DFT results

DFT-PBEsol run on rhombohedral C1 Ge1 Sn2 (R3m), neutral missing tin atom (v_Sn) (3-fold site), 28 atoms/cell finished: DOS within ~0.4 eV of E_F = 0.285 states/eV per atom
DFT-PBEsol run on monoclinic intermetallic CoAl₅ (P2/m), neutral aluminum-on-cobalt antisite defect (Al_Co), 36 atoms/cell finished: DOS within ~0.4 eV of E_F = 0.398 states/eV per atom
DFT-PBEsol run on tetragonal intermetallic Ag₂NiSn (P4/nmm), cadmium-on-silver substitution (Cd_Ag) (13-fold site), dopant: Cd, 6.25% finished: DOS within ~0.4 eV of E_F = 0.435 states/eV per atom
DFT-PBE run on tetragonal intermetallic Zr₂Co₂In (P4/mbm), sodium-on-zirconium substitution (Na_Zr), dopant: Na, 25% finished: DOS within ~0.4 eV of E_F = 1.016 states/eV per atom, spin polarization around the Fermi energy = -12.00 %, total spin magnetic moment of the cell = 1.033 Bohr magnetons, maximum local spin moment = 0.653 Bohr magnetons
optB88-vdW run on trigonal Se1 Te1 Zr1 (P3m1), neutral missing tellurium atom (v_Te), 27 atoms/cell finished: DOS within ~0.4 eV of E_F = 0.379 states/eV per atom
DFT (LDA) run on NbSnSe3S (Pm) finished: DOS within ~0.4 eV of E_F = 0.382 states/eV per atom
DFT-PBEsol run on rhombohedral C1 N1 Ta1 Ti1 (R3m), neutral missing nitrogen atom (v_N), 28 atoms/cell finished: DOS within ~0.4 eV of E_F = 0.357 states/eV per atom
DFT-PBE run on cubic Mo₆AlSi (molybdenum aluminum silicide) (Pm-3), arsenic-on-silicon substitution (As_Si), on 1 of 4 sublattice sites finished: DOS within ~0.4 eV of E_F = 0.490 states/eV per atom
PBE+D3(BJ) run on monoclinic WVS₄ (tungsten vanadium sulfide) (C2/m) (remark: doubtful) finished: DOS within ~0.4 eV of E_F = 0.446 states/eV per atom
rev-vdW-DF2 run on trigonal Nb1 Se1 Te1 (P3m1), neutral niobium interstitial (Nbᵢ), 36 atoms/cell finished: DOS within ~0.4 eV of E_F = 0.564 states/eV per atom
DFT-PBE run on rhombohedral ordered In₀.₅Ga₀.₅As₀.₇₅Sb₀.₂₅ (R3m) (remark: doubtful) finished: DOS within ~0.4 eV of E_F = 0.046 states/eV per atom
vdW-DF2 run on V4Zn5 (I4/mmm) (remark: doubtful: the average over energy may be far from the value at the Fermi level itself, and can even change the other way) finished: DOS within ~0.4 eV of E_F = 0.647 states/eV per atom
MS2 run on orthorhombic intermetallic AgCu₅Sn₂ (Pmm2) finished: DOS within ~0.4 eV of E_F = 0.250 states/eV per atom
rev-vdW-DF2 run on monoclinic As3 Br2 Cl1 Mn2 P2 (Cm) finished: DOS within ~0.4 eV of E_F = 0.250 states/eV per atom, spin polarization around the Fermi energy = 14.67 %, maximum local spin moment = 3.982 Bohr magnetons, mixing enthalpy with respect to P31m Mn₂P₂As₃Cl₃ and P31m Mn₂P₂As₃Br₃ = 0.525 meV per atom
DFT (LDA) run on cubic intermetallic HfMo₂ (Fd-3m), scandium-on-hafnium substitution (Sc_Hf), dopant: Sc, 25% finished: DOS within ~0.4 eV of E_F = 0.658 states/eV per atom
DFT-PBEsol run on TiNbAlC (P-3m1) finished: DOS within ~0.4 eV of E_F = 0.346 states/eV per atom
DFT (LDA) run on monoclinic ordered Si₀.₅Ge₀.₁₂₅Sn₀.₃₇₅ (P2), antimony-on-tin substitution (Sb_Sn) (next to 2 Si and 2 Sn), on 1 of 12 sublattice sites (remark: doubtful) finished: DOS within ~0.4 eV of E_F = 0.152 states/eV per atom
DFT (LDA) run on rock salt zirconium nitride (Fm-3m) finished: DOS within ~0.4 eV of E_F = 0.318 states/eV per atom
DFT-r2SCAN run on tetragonal intermetallic TiRhCu₂Al₈ (P422), neutral oxygen interstitial defect (Oᵢ), 24 atoms/cell finished: DOS within ~0.4 eV of E_F = 0.388 states/eV per atom
rVV10 run on trigonal ordered Sn₀.₅Ge₀.₅ (P-3m1) finished: DOS within ~0.4 eV of E_F = 0.234 states/eV per atom
DFT-PBEsol run on tetragonal C1 N1 Nb1 Zr1 (P4/mmm), neutral missing carbon atom (v_C), +3.6% biaxial strain in the (001) plane of the ordered structure, 32-atom supercell finished: DOS within ~0.4 eV of E_F = 0.376 states/eV per atom
DFT-r2SCAN run on cubic intermetallic Ni₇Au (Fm-3m), zinc-on-gold substitution (Zn_Au), on 1 of 4 sublattice sites finished: DOS within ~0.4 eV of E_F = 1.129 states/eV per atom, maximum local spin moment = 0.882 Bohr magnetons
DFT-PBEsol run on tetragonal Ta₂Si (ditantalum silicide) (I4/mcm), arsenic-on-silicon substitution (As_Si), dopant: As, 6.25% finished: DOS within ~0.4 eV of E_F = 0.598 states/eV per atom
DFT-PBE run on Co2NiSi6 (Immm), neutral Si vacancy (4-fold site), 36-atom cell finished: DOS within ~0.4 eV of E_F = 0.321 states/eV per atom
DFT (LDA) run on cubic intermetallic HfIr₃ (Pm-3m) finished: DOS within ~0.4 eV of E_F = 0.710 states/eV per atom
DFT-PBEsol run on cubic intermetallic TiNi₂In (Fm-3m), hafnium-on-titanium substitution (Hf_Ti), dopant: Hf, 12.5% finished: DOS within ~0.4 eV of E_F = 0.771 states/eV per atom
DFT-PBE run on monoclinic ordered PtS₀.₅SeTe₀.₅ (Pm), phosphorus-on-selenium substitution (P_Se) (site 1 of 2), on 1 of 8 sublattice sites finished: DOS within ~0.4 eV of E_F = 0.287 states/eV per atom
DFT-PBEsol run on VGe3 (Pm-3n), neutral V-on-Ge antisite, 32-atom cell (remark: doubtful) finished: DOS within ~0.4 eV of E_F = 0.728 states/eV per atom, spin polarization around the Fermi energy = -2.68 %, total spin magnetic moment of the cell = 8.891 Bohr magnetons, maximum local spin moment = 1.241 Bohr magnetons
AM05 run on ThCr2Si2-type LaCo₂P₂, chlorine-on-phosphorus substitution (Cl_P), dopant: Cl, 25% finished: DOS within ~0.4 eV of E_F = 0.885 states/eV per atom
LAK run on C14 HfAl₂ (P6₃/mmc) finished: DOS within ~0.4 eV of E_F = 0.306 states/eV per atom
DFT-PBE run on tetragonal Nb₄CoSi (niobium cobalt silicide) (P4/mcc) finished: DOS within ~0.4 eV of E_F = 0.937 states/eV per atom
revPBE run on orthorhombic Zr₂VCoH₆ (zirconium vanadium cobalt hydride) (Amm2), hafnium-on-zirconium substitution (Hf_Zr) (site 2 of 2), on 1 of 6 sublattice sites finished: DOS within ~0.4 eV of E_F = 0.414 states/eV per atom, spin polarization around the Fermi energy = -13.70 %, total spin magnetic moment of the cell = 3.95 Bohr magnetons, maximum local spin moment = 1.069 Bohr magnetons